Computed values

Q: What does HSE06 + SOC give for valence-band holes in delta-magnesium borohydride?
A: The highest power factor over relaxation time (300 K) is 28 ×10¹⁰ W/(m K² s), the highest power factor over relaxation time (600 K) is 34 ×10¹⁰ W/(m K² s) and the highest power factor over relaxation time (900 K) is 33 ×10¹⁰ W/(m K² s).

Task: estimate the HSE06 + SOC result for valence-band holes in Ba3Y2WO9 (space group P-3m1).
Answer: Seebeck coefficient at 300 K (doping 1e+18 per cm³) 611 μV/K, Seebeck coefficient at 300 K (doping 1e+19 per cm³) 415 μV/K, Seebeck coefficient at 300 K (doping 1e+20 per cm³) 237 μV/K and Seebeck coefficient at 300 K (doping 1e+21 per cm³) 130 μV/K